Simulation summary

Crystal	Symmetry	System	Functional	m*<sub>cond</sub> (10¹⁹ electrons/cm³, 300 K) [mₑ]	N<sub>v</sub>*K* (n-type, 10¹⁹ cm⁻³, 300 K)	n-type PF_max (best axis, 300 K, τ = 10 fs) [μW/(cm K²)]	Hole conductivity effective mass at 300 K and a carrier concentration of 10¹⁹ cm⁻³ [mₑ]	Hole Fermi-surface complexity factor (carrier density 10¹⁹ cm⁻³, T = 300 K)	p-type PF_max (best axis, 300 K, τ = 10 fs) [μW/(cm K²)]
Au2BrCl	P42cm	temperature: 300, doping: 19	r2SCAN	0.92	1.1	5.1	0.80	7.1	43.9
Pt2TeI2	I-4m2	temperature: 300, doping: 19	r2SCAN	0.42	2.1	8.1	1.28	5.0	28.5
B2 S4 Zn1	I-4	temperature: 300, doping: 19	r2SCAN	0.55	1.0	3.4	1.08	7.9	43.9